| formula | symmetry | system | method | remark | highest optical phonon frequency at Γ [1/cm] |
|---|---|---|---|---|---|
| LuRuIrGa2 | I-4m2 | - | PET-OMat-S (machine-learned potential) | without LO-TO splitting | 273 |
| hexagonal Ti₂S | P6₃/mmc | - | PET-OMAD-S (machine-learned potential) | without LO-TO splitting | 368 |
| gamma''-NbNi3 | I4/mmm | - | HISS | without LO-TO splitting | 263 |
| cubic MnPd₂Ga | Fm-3m | - | HSE06 hybrid DFT | without LO-TO splitting | 212 |
| InAl3Sb2P2 | P3m1 | - | DFT-LDA | without LO-TO splitting | 433 |
| Heusler TiRu₂Ga | Fm-3m | - | DFT-LDA | without LO-TO splitting | 225 |
| orthorhombic V₂Fe | Cmcm | using the Ti₂Fe cell parameters | r2SCAN meta-GGA | doubtful; without LO-TO splitting | 270 |
| NaAgF6 | R-3 | +1% uniaxial strain along [1-100] | r2SCAN meta-GGA | without LO-TO splitting | 636 |